Calculated properties

Crystal, Symmetry, Theory, Remark, Mixing energy relative to Zr4W and Zr4Ta in the I4/m structure [meV/atom]
WTaZr8, No. 2, HSE06, doubtful: the cell and its end members may not have kept one structure, -8.756